[DFT-r2SCAN] ordered Sc0.125Al0.875N in Cm, monoclinic, Ag interstitial (Ag_i), an ordered alloy: minimum Ag–N interatomic distance in charge state +3 = 1.98 Å, minimum Ag–N interatomic distance in charge state +2 = 1.99 Å, minimum Ag–N interatomic distance in charge state +1 = 2.04 Å, minimum Ag–N interatomic distance in charge state -1 = 2.13 Å